First-principles data

- amorphous Ga-Zn-O with Ga:Zn = 5:1, Ga atom (with a share of the trapped electrons; neighbours O at 1.90, 1.90 and 1.96 Å; nearest metal Ga at 2.64 Å; 1.52 Å from the defect) at an O vacancy (charge 0; the missing O was bonded to 3 Ga; nearest metals Ga at 1.5 Å, Ga at 1.8 Å, Ga at 2.4 Å, Zn at 3.2 Å and Ga at 3.5 Å): HSE06 ΔSCF on r2SCAN geometries (remark: not checked against measurements; a learned potential made the glass) core-electron binding energy shift ΔCEBE of Ga 2p from the Ga mean in the defect-free film -0.29 eV
- amorphous Ga-Zn oxide (Ga:Zn = 1:2), Ga atom (with a share of the trapped electrons; neighbours O at 1.90, 1.93 and 1.98 Å; nearest metal Zn at 2.46 Å; 1.5 Å from the defect) at an O vacancy (charge 0; the missing O was bonded to 1 Ga and 2 Zn; nearest metals Ga at 1.5 Å, Zn at 1.5 Å, Zn at 1.9 Å, Ga at 3.0 Å and Zn at 3.3 Å): r2SCAN ΔSCF (remark: not checked against measurements; a learned potential made the glass) core-electron binding energy shift ΔCEBE of Ga 2p from the Ga mean in the defect-free film -0.47 eV
- β-gallium oxide (space group C2/m), Hf atom occupying a Ga lattice site next to a N atom occupying an O lattice site, charge 0, on the O site with 4 Ga at 1.87 to 2.07 Å and the Ga site with 6 O at 1.94 to 2.07 Å, atom: Ga with 5 O at 1.93 to 2.26 Å and 1 N at 1.95 Å, 1.9 Å from the defect: PBEsol ΔSCF on r2SCAN geometries (remark: such values missed their lab check, which had only other elements) Ga 2p core-level shift relative to the same site in the perfect crystal -0.29 eV, Ga 2p binding energy minus its site-averaged value in the defect-free lattice -0.36 eV
- amorphous In-Ga oxide (In:Ga = 1:1), Ga atom (neighbours O at 1.92, 1.94 and 2.05 Å; H at 1.70 Å; nearest metal Ga at 2.54 Å; 1.7 Å from the defect) at an O vacancy holding one H (charge -1; as H on metal; the missing O was bonded to 2 In and 2 Ga; nearest metals Ga at 1.9 Å, In at 2.1 Å, In at 2.2 Å, Ga at 2.3 Å and Ga at 3.6 Å): r2SCAN ΔSCF (remark: not checked against measurements; a learned potential made the glass; metals trap two of the electrons, and in HSE06 such forms are almost never as stable as charge +1; without the cell's charged background, about 0.2 eV higher per unit of positive charge) core-electron binding energy shift ΔCEBE of Ga 2p from the Ga mean in the defect-free film -0.74 eV
- pseudomorphic Al0.25Ga0.75N on GaN(0001), Ga atom (bonded to 1 H at 1.82 Å and 4 N at 1.97 to 2.03 Å; bonded to the added H; 1.6 Å into the GaN from the interface at the N face (000-1) of GaN) at interstitial H (charge -1; 2.3 Å into the GaN from the interface at the N face (000-1) of GaN) in a stack: PBEsol ΔSCF on HSE06 geometries (remark: atoms' shifts narrowly missed their lab check; one small model of the interface; the alloy is an ordered stand-in) Ga 2p BE shift (reference: mean line position inside defect-free GaN) -0.70 eV, Ga 2p binding energy shift due to initial-state effects, relative to the line averaged over the GaN interior before the defect is introduced -0.69 eV, total Ga 2p BE shift minus its initial-state part (ref. mean line inside defect-free GaN) -0.01 eV
- a-Al2O3/a-In3GaZn2O8 stack, Ga atom (bonded to 3 O at 1.83 to 1.90 Å and 1 N at 1.91 Å; bonded to the added N; 0.4 Å into the amorphous In3GaZn2O8 from the interface) at an O vacancy with added NH (charge 0; 1.1 Å into the amorphous In3GaZn2O8 from the interface) in a stack: r2SCAN ΔSCF on HSE06 geometries (remark: atoms' shifts narrowly missed their lab check; one small model of the interface) E_B(Ga 2p, with defect) − E_B(Ga 2p, same atom without defect) -0.25 eV
- Al2O3/cation-terminated In0.5Ga0.5As(001), Ga atom (bonded to 1 F at 1.79 Å, 1 O at 1.89 Å and 2 As at 2.45 to 2.54 Å; bonded to the added F; 0.6 Å into the In0.5Ga0.5As from the interface) at a Ga dangling bond (backed by two As and one O) with added F (charge 0; 0.1 Å into the In0.5Ga0.5As from the interface) in a stack: PBEsol ΔSCF on HSE06 geometries (remark: atoms' shifts narrowly missed their lab check; one small model of the interface; the alloy is an ordered stand-in) Ga 2p BE shift (reference: mean line position inside defect-free In0.5Ga0.5As) 0.16 eV, Ga 2p binding energy shift due to initial-state effects, relative to the line averaged over the In0.5Ga0.5As interior before the defect is introduced -0.54 eV, total Ga 2p BE shift minus its initial-state part (ref. mean line inside defect-free In0.5Ga0.5As) 0.70 eV
- amorphous In-Ga-O with In:Ga = 2:1, Ga atom (neighbours O at 1.91, 1.91, 1.91 and 2.12 Å; H at 1.67 Å; nearest metal In at 3.13 Å; 1.67 Å from the defect) at an O vacancy holding two H (charge 0; as two H on metals; the missing O was bonded to 1 In and 2 Ga; nearest metals Ga at 1.9 Å, Ga at 2.0 Å, In at 2.5 Å, In at 3.1 Å and In at 3.3 Å): r2SCAN ΔSCF (remark: not checked against measurements; a learned potential made the glass) core-electron binding energy shift ΔCEBE of Ga 2p from the Ga mean in the defect-free film -0.09 eV
- amorphous Ga-Zn-O with Ga:Zn = 1:1, Ga atom (with a share of the trapped electrons; neighbours O at 1.87, 1.90 and 1.93 Å; nearest metal Ga at 2.71 Å; 1.58 Å from the defect) at an O vacancy (charge 0; the missing O was bonded to 2 Ga and 1 Zn; nearest metals Ga at 1.2 Å, Ga at 1.6 Å, Zn at 2.1 Å, Zn at 2.8 Å and Ga at 3.2 Å): HSE06 ΔSCF on r2SCAN geometries (remark: not checked against measurements; a learned potential made the glass) core-electron binding energy shift ΔCEBE of Ga 2p from the Ga mean in the defect-free film -0.22 eV
- amorphous Ga-Zn-O with Ga:Zn = 2:1, Ga atom (neighbours O at 1.83, 1.83, 1.85 and 1.89 Å; nearest metal Ga at 2.85 Å; 3.35 Å from the defect) at interstitial H (charge +1; as a hydroxyl; nearest metals Zn at 2.4 Å, Ga at 2.5 Å, Ga at 2.8 Å, Ga at 2.8 Å and Ga at 2.9 Å): r2SCAN ΔSCF (remark: not checked against measurements; a learned potential made the glass; includes a lasting rearrangement of the glass; without the cell's charged background, about 0.2 eV higher per unit of positive charge) core-electron binding energy shift ΔCEBE of Ga 2p from the Ga mean in the defect-free film 0.29 eV
- amorphous In-Ga-O with In:Ga = 1:2, Ga atom (neighbours O at 1.81, 1.83, 1.83 and 1.85 Å; nearest metal Ga at 2.99 Å; 2.44 Å from the defect) at interstitial H (charge +1; as a hydroxyl; nearest metals Ga at 2.4 Å, In at 2.6 Å, In at 2.7 Å, In at 3.0 Å and Ga at 3.1 Å): r2SCAN ΔSCF (remark: not checked against measurements; a learned potential made the glass; without the cell's charged background, about 0.2 eV higher per unit of positive charge) core-electron binding energy shift ΔCEBE of Ga 2p from the Ga mean in the defect-free film 0.63 eV
- amorphous Ga-Zn-O with Ga:Zn = 1:5, Ga atom (neighbours O at 1.81, 1.86, 1.91, 2.07 and 2.15 Å; nearest metal Ga at 2.79 Å; 2.67 Å from the defect) at interstitial H (charge +1; as a hydroxyl; nearest metals Zn at 2.5 Å, Zn at 2.5 Å, Ga at 2.7 Å, Zn at 2.9 Å and Zn at 3.3 Å): r2SCAN ΔSCF (remark: not checked against measurements; a learned potential made the glass; without the cell's charged background, about 0.2 eV higher per unit of positive charge) core-electron binding energy shift ΔCEBE of Ga 2p from the Ga mean in the defect-free film 0.58 eV
- amorphous In-Ga-Zn-O (In:Ga:Zn = 1:4:1), Ga atom (with a share of the trapped electrons; neighbours O at 1.86, 1.93 and 2.08 Å; nearest metal Ga at 2.42 Å; 3.12 Å from the defect) at an O vacancy holding one H (charge -1; as H on metal; the missing O was bonded to 2 Ga; nearest metals Ga at 1.9 Å, Ga at 2.3 Å, Zn at 2.6 Å, Ga at 2.9 Å and Zn at 3.0 Å): LAK ΔSCF on r2SCAN geometries (remark: not checked against measurements; a learned potential made the glass; metals trap two of the electrons, and in HSE06 such forms are almost never as stable as charge +1; without the cell's charged background, about 0.2 eV higher per unit of positive charge) core-electron binding energy shift ΔCEBE of Ga 2p from the Ga mean in the defect-free film -0.17 eV
- Al2O3 on (0001)-oriented GaN, Ga atom (bonded to 1 O at 1.89 Å and 3 N at 1.95 to 1.96 Å; 2.3 Å from the defect's centre; 0.7 Å into the GaN from the interface at the Ga face (0001) of GaN) at interstitial H (charge +1; 2.2 Å into the GaN from the interface at the Ga face (0001) of GaN) in a stack: HSE06 ΔSCF (remark: atoms' shifts narrowly missed their lab check; one small model of the interface; the glass has partly ordered) Ga 2p BE shift (reference: mean line position inside defect-free GaN) 0.86 eV
- amorphous In-Ga-O with In:Ga = 1:5, Ga atom (with a share of the trapped electrons; neighbours O at 1.89, 1.92 and 2.09 Å; nearest metal In at 2.66 Å; 2.71 Å from the defect) at interstitial H (charge -1; as a hydroxyl; nearest metals Ga at 2.5 Å, In at 2.7 Å, Ga at 2.7 Å, Ga at 2.9 Å and Ga at 2.9 Å): LAK ΔSCF on r2SCAN geometries (remark: not checked against measurements; a learned potential made the glass; metals trap two of the electrons, and in HSE06 such forms are almost never as stable as charge +1; without the cell's charged background, about 0.2 eV higher per unit of positive charge) core-electron binding energy shift ΔCEBE of Ga 2p from the Ga mean in the defect-free film -0.44 eV
- amorphous In-Ga-O with In:Ga = 3:1, Ga atom (with a share of the trapped electrons; neighbours O at 1.84, 1.94 and 1.95 Å; nearest metal Ga at 2.56 Å; 1.67 Å from the defect) at an O vacancy (charge 0; the missing O was bonded to 2 In and 2 Ga; nearest metals Ga at 1.5 Å, Ga at 1.7 Å, In at 2.5 Å, In at 2.7 Å and In at 3.6 Å): HSE06 ΔSCF on r2SCAN geometries (remark: not checked against measurements; a learned potential made the glass) core-electron binding energy shift ΔCEBE of Ga 2p from the Ga mean in the defect-free film -0.52 eV
- amorphous In-Ga-Zn oxide (In:Ga:Zn = 1:3:2), Ga atom (with a share of the trapped electrons; neighbours O at 1.90, 1.91 and 1.96 Å; nearest metal Zn at 2.43 Å; 1.75 Å from the defect) at an O vacancy with one H 3.9 Å away (charge -1; as H on metal; the missing O was bonded to 2 Ga and 1 Zn; the metals nearest to the vacant site are Zn at 1.2 Å, Ga at 1.8 Å, Ga at 2.2 Å, Zn at 3.1 Å and Zn at 3.6 Å): HSE06 ΔSCF on r2SCAN geometries (remark: not checked against measurements; a learned potential made the glass; metals trap two of the electrons, and in HSE06 such forms are almost never as stable as charge +1; includes a lasting rearrangement of the glass; without the cell's charged background, about 0.2 eV higher per unit of positive charge) core-electron binding energy shift ΔCEBE of Ga 2p from the Ga mean in the defect-free film -0.51 eV
- a-Al2O3/a-InGaZnO4 stack, Ga atom (bonded to 1 N at 1.78 Å and 2 O at 1.78 to 1.79 Å; bonded to the added N; 0.8 Å into the amorphous InGaZnO4 from the interface) at an O vacancy with 2 N in place of 2 O beside it (charge 0; 0.6 Å into the amorphous InGaZnO4 from the interface) in a stack: r2SCAN ΔSCF on HSE06 geometries (remark: atoms' shifts narrowly missed their lab check; one small model of the interface; includes a wider rearrangement of the stack) E_B(Ga 2p, with defect) − E_B(Ga 2p, same atom without defect) 0.86 eV
- wurtzite gallium nitride (space group P63mc), As atom occupying a N lattice site next to a Zn atom occupying a Ga lattice site, charge -1, atom: Ga with 3 N at 1.94 to 1.95 Å and 1 As at 2.24 Å, 2.2 Å from the defect: r2SCAN ΔSCF (remark: such values missed their lab check, which had only other elements) ΔE_B(Ga 2p) relative to the perfect crystal -0.59 eV, initial-state component of the gallium 2p XPS chemical shift, referenced to the defect-free host -0.33 eV, ΔE_B(Ga 2p) due to final-state effects (vs. the pristine host) -0.26 eV
- amorphous InGaZnO4 quenched at 3 K/ps, Ga atom (with a share of the trapped electrons; neighbours O at 1.88, 1.93 and 1.94 Å; nearest metal Zn at 2.40 Å; 1.53 Å from the defect) at an O vacancy with one H 3.6 Å away (charge -1; as H on metal; the missing O was bonded to 2 In and 1 Zn; the metals nearest to the vacant site are Zn at 1.4 Å, Ga at 1.5 Å, In at 2.4 Å, Zn at 2.9 Å and Zn at 3.5 Å): HSE06 ΔSCF on r2SCAN geometries (remark: not checked against measurements; a learned potential made the glass; metals trap two of the electrons, and in HSE06 such forms are almost never as stable as charge +1; without the cell's charged background, about 0.2 eV higher per unit of positive charge) core-electron binding energy shift ΔCEBE of Ga 2p from the Ga mean in the defect-free film -0.41 eV
- amorphous In-Ga-Zn-O (In:Ga:Zn = 5:1:6), Ga atom (neighbours O at 1.83, 1.85, 1.86 and 1.90 Å; nearest metal Zn at 2.72 Å), pristine, quenched model 5: LAK ΔSCF on r2SCAN geometries (remark: not checked against measurements; a learned potential made the glass) core-electron binding energy shift ΔCEBE of Ga 2p from the Ga mean in the defect-free film 0.40 eV
- zinc-blende GaP (space group F-43m), Pt on Ga's site, charge -3, atom: Ga with 4 P at 2.30 to 2.39 Å, 3.8 Å from the defect: HSE06 ΔSCF on r2SCAN geometries (remark: such values missed their lab check, which had only other elements; one k-point can split like atoms by about 0.3 eV) ΔE_B(Ga 2p) relative to the perfect crystal -1.10 eV
- cubic gallium arsenide, Sc atom occupying a Ga lattice site, charge 0, atom: Ga with 4 As at 2.44 to 2.46 Å, 4.0 Å from the defect: r2SCAN ΔSCF (remark: such values missed their lab check, which had only other elements; one k-point can split like atoms by about 0.3 eV) ΔE_B(Ga 2p) relative to the perfect crystal 0.00 eV, initial-state component of the gallium 2p XPS chemical shift, referenced to the defect-free host 0.01 eV, ΔE_B(Ga 2p) due to final-state effects (vs. the pristine host) -0.01 eV
- a-HfO2/a-InGa3Zn2O8 stack, Ga atom (bonded to 5 O at 1.84 to 2.08 Å; 2.5 Å from the defect's centre; 5.7 Å into the amorphous InGa3Zn2O8 from the other interface) at an O vacancy with added 2 H (charge +4; 6.2 Å into the amorphous InGa3Zn2O8 from the interface) in a stack: r2SCAN ΔSCF on HSE06 geometries (remark: atoms' shifts narrowly missed their lab check; one small model of the interface; includes a wider rearrangement of the stack; atoms move off their sites; the passivant doesn't stay bonded at the defect) ΔBE(Ga 2p) vs. the interior mean of defect-free amorphous InGa3Zn2O8 0.56 eV
- SiO2 on (1-100)-oriented GaN, Ga atom (bonded to 1 H at 1.54 Å and 3 N at 1.96 to 2.01 Å; bonded to the added H; 0.7 Å into the GaN from the interface) at an N vacancy with added 2 H (charge +1; 0.3 Å into the amorphous SiO2 from the interface) in a stack: r2SCAN ΔSCF on HSE06 geometries (remark: atoms' shifts narrowly missed their lab check; one small model of the interface; atoms move off their sites; a lower structure may be missing) Ga 2p BE shift (reference: mean line position inside defect-free GaN) 0.28 eV
- amorphous In-Ga-Zn-O (In:Ga:Zn = 2:3:1), Ga atom (neighbours O at 1.83, 1.85 and 1.96 Å; H at 1.59 Å; nearest metal Ga at 2.86 Å; 1.59 Å from the defect) at an O vacancy holding two H (charge +2; as one H on metal and a hydroxyl; the missing O was bonded to 1 In and 2 Ga; nearest metals Ga at 1.8 Å, In at 2.2 Å, Ga at 2.5 Å, Ga at 3.4 Å and Ga at 3.8 Å): HSE06 ΔSCF on r2SCAN geometries (remark: not checked against measurements; a learned potential made the glass; without the cell's charged background, about 0.2 eV higher per unit of positive charge) core-electron binding energy shift ΔCEBE of Ga 2p from the Ga mean in the defect-free film 0.51 eV
- amorphous In-Ga-Zn-O (In:Ga:Zn = 1:2:1), Ga atom (neighbours O at 1.80, 1.85 and 1.86 Å; H at 1.58 Å; nearest metal Zn at 2.98 Å; 1.58 Å from the defect) at an O vacancy with one H 2.4 Å away (charge -1; as H on metal; the missing O was bonded to 3 Ga; the metals nearest to the vacant site are Ga at 1.4 Å, Zn at 2.0 Å, Ga at 2.3 Å, Zn at 3.0 Å and Ga at 3.2 Å): LAK ΔSCF on r2SCAN geometries (remark: not checked against measurements; a learned potential made the glass; metals trap two of the electrons, and in HSE06 such forms are almost never as stable as charge +1; without the cell's charged background, about 0.2 eV higher per unit of positive charge) core-electron binding energy shift ΔCEBE of Ga 2p from the Ga mean in the defect-free film -0.22 eV
- amorphous In-Ga-Zn-O (In:Ga:Zn = 1:3:6), Ga atom (with a share of the trapped electrons; neighbours O at 1.89, 1.93 and 1.95 Å; nearest metal Zn at 2.55 Å; 2.29 Å from the defect) at interstitial H (charge -1; as a hydroxyl; nearest metals Ga at 2.3 Å, Zn at 2.3 Å, Zn at 2.6 Å, Zn at 2.7 Å and Zn at 2.8 Å): r2SCAN ΔSCF (remark: not checked against measurements; a learned potential made the glass; metals trap two of the electrons, and in HSE06 such forms are almost never as stable as charge +1; without the cell's charged background, about 0.2 eV higher per unit of positive charge) core-electron binding energy shift ΔCEBE of Ga 2p from the Ga mean in the defect-free film -0.44 eV